Calculated properties

With r²SCAN, we obtain for CoPtSi2 (No. 4) a mean density of states in a window of roughly ±0.2 eV centred on EF of 0.368 states/eV per atom.
With r2SCAN+SOC, we obtain for TiNbMo5 (Fmm2) a mean density of states in a window of roughly ±0.2 eV centred on EF of 0.798 states/eV per atom.
With PBEsol, we obtain for UPt3 (P63/mmc) a mean density of states in a window of roughly ±0.2 eV centred on EF of 1.681 states/eV per atom, a spin polarisation in the vicinity of the Fermi level of 68.61 % and a maximum atom-resolved spin moment of 1.188 μ_B. In experiments on it, the ordered moment is 0.02 μB (single crystal, for U, approximate, neutron diffraction).
With PBEsol, we obtain for the MgLaNi2P2(11-20) surface (No. 164) (4.0 Å thick film) a mean density of states in a window of roughly ±0.2 eV centred on EF of 0.595 states/eV per atom.
With r²SCAN, we obtain for the HfPt8(100) surface (No. 139) (16.8 Å thick film) a mean density of states in a window of roughly ±0.2 eV centred on EF of 0.960 states/eV per atom.
With WC+SOC, we obtain for the (101) surface of ZrCd (P4/nmm) (8.7 Å film) a mean density of states in a window of roughly ±0.2 eV centred on EF of 1.042 states/eV per atom.
With PBEsol, we obtain for Ba4Sr2Ca3 (No. 12) a mean density of states in a window of roughly ±0.2 eV centred on EF of 1.440 states/eV per atom, an arithmetic mean of the Voigt and Reuss shear moduli of 5.89 GPa, an E_Hill of 15.13 GPa, a ν (Hill average) of 0.285, a speed of sound (longitudinal, polycrystalline) of 2.518 km/s and a speed of sound (shear waves, polycrystal) of 1.381 km/s.
With HSE06, we obtain for the YbAu2(110) surface (No. 139) (12.9 Å thick film) (remark: doubtful) a mean density of states in a window of roughly ±0.2 eV centred on EF of 0.270 states/eV per atom.
Calculations on Nb4CuGaC2 (No. 187) with HSE12s yield a mean density of states in a window of roughly ±0.2 eV centred on EF of 0.340 states/eV per atom.
With HSE12s, we obtain for a (10-11) film of CoNi2Al2 (about 9 Å thick (on the ordered crystal's own axes)) a mean density of states in a window of roughly ±0.2 eV centred on EF of 0.190 states/eV per atom and a maximum atom-resolved spin moment of 1.804 μ_B.
With PBEsol, we obtain for the U2Pd2In(100) surface (No. 127) (7.5 Å thick film) a mean density of states in a window of roughly ±0.2 eV centred on EF of 1.876 states/eV per atom, a spin polarisation in the vicinity of the Fermi level of 8.75 % and a maximum atom-resolved spin moment of 0.283 μ_B.
With vdW-DF2, we obtain for the CoNiSi2(001) surface (No. 4) (4.4 Å thick film) a mean density of states in a window of roughly ±0.2 eV centred on EF of 0.517 states/eV per atom.
Calculations on the (110) surface of TiNbCN (I41md) (6.1 Å film) with r²SCAN yield a mean density of states in a window of roughly ±0.2 eV centred on EF of 0.428 states/eV per atom.
Calculations on La3Ag2Zn (No. 123) with HSE06 yield a mean density of states in a window of roughly ±0.2 eV centred on EF of 0.604 states/eV per atom.
With r²SCAN, we obtain for the BaYCo4P4(101) surface (No. 123) (7.0 Å thick film) a mean density of states in a window of roughly ±0.2 eV centred on EF of 0.530 states/eV per atom.
With WC, we obtain for the Hf3Mn2Fe(101) surface (No. 123) (11.8 Å thick film) a mean density of states in a window of roughly ±0.2 eV centred on EF of 0.845 states/eV per atom, a spin polarisation in the vicinity of the Fermi level of -21.57 % and a maximum atom-resolved spin moment of 4.114 μ_B.
Calculations on a film, in (110) orientation, of TiCo2Si (approximately 8 Å thick, with Fe on the outermost Co sites) with HSE06 (remark: doubtful) yield a mean density of states in a window of roughly ±0.2 eV centred on EF of 0.476 states/eV per atom.
Calculations on the Ca3Pt4Si2(010) surface (No. 12) (8.5 Å thick film) with r²SCAN yield a mean density of states in a window of roughly ±0.2 eV centred on EF of 0.474 states/eV per atom.
With mBEEF, we obtain for a film, in (100) orientation, of TaGeSb (thickness: approx. 7 Å, indexing: ordered cell) a mean density of states in a window of roughly ±0.2 eV centred on EF of 0.773 states/eV per atom.
With WC, we obtain for the (110) surface of InSn2Te4 (I-42d) (11.1 Å film) a mean density of states in a window of roughly ±0.2 eV centred on EF of 0.169 states/eV per atom.
With HSE06, we obtain for the Au3Ag4(100) surface (No. 12) (12.3 Å thick film) (remark: doubtful) a mean density of states in a window of roughly ±0.2 eV centred on EF of 0.237 states/eV per atom.
With r2SCAN+D3(BJ), we obtain for a 2D sheet of 1T-NbTe2 (No. 164) (1L) a mean density of states in a window of roughly ±0.2 eV centred on EF of 0.721 states/eV per atom.
With r²SCAN, we obtain for Hf4AlP (I422) a mean density of states in a window of roughly ±0.2 eV centred on EF of 0.355 states/eV per atom.
With HSE06, we obtain for the PtPd2Ge4(10-11) surface (No. 166) (13.5 Å thick film) a mean density of states in a window of roughly ±0.2 eV centred on EF of 0.302 states/eV per atom.